We ran DFT (PBEsol) on tetragonal Zr₄MnCu in P4/mmm and found that its V/N is 18.1 Å^3/atom.